Simulation summary

## α-cristobalite SiO2 cut along the (101) plane and hydroxylated to 4.9 Q³ Si–OH groups per nm², etch step (*O)SiF2(CH3) + HF(g) + H2O(g) → *OH + H2O(g) + SiF3(CH3)(g) (HF breaking the last Si-O back bond, with H2O as the proton's relay), periodic slab with a lateral area of 1.63 nm²
r²SCAN+rVV10 results
remark: so low a frequency is only rough
lower bound on the imaginary frequency of the transition state: 76 cm⁻¹

## otherwise H-covered Si(110), reaction SnH3* + H* → SnH2* + H2(g) (elimination from an adsorbed fragment; the group's H leaves with the other site's H) at two bonded surface atoms (Si-SnH3 and Si-H), 1.25 nm² cell
r²SCAN+rVV10 results
remark: so low a frequency is only rough
lower bound on the imaginary frequency of the transition state: 105 cm⁻¹

## β-Si3N4(0001) with 6.0 NH2 and 6.0 NH per nm², reaction N-Si(SiCl3)Cl2* + NH2 → N-Si(SiCl3)Cl(NH2)* + Cl (ligand's substitution by a radical; following N-H* + Si2Cl6 → N-Si(SiCl3)Cl2* + HCl; the grafted Si is bonded to one NH of the surface; SiCl3 = trichlorosilyl), 1.50 nm² cell
r²SCAN+rVV10 results
remark: so low a frequency is only rough
lower bound on the imaginary frequency of the transition state: 169 cm⁻¹

## H-covered Ge(001)-2×1, reaction Si2H6(g) + H* → Si2H5* + H2(g) (exchange with a surface group; the molecule's Si atom gives one of its own H atoms to the leaving group, and takes the surface's) at a surface Sn atom next to Ge, 2.56 nm² cell
r²SCAN+rVV10 results
lower bound on the imaginary frequency of the transition state: 896 cm⁻¹